At the RPBE level, Ga2AlInO6 (R3) (remark: doubtful: it includes the strain energy of another functional's geometry) shows an energy of mixing from GaAlO3 and GaInO3 in the R-3 structure of 26.35 meV/atom.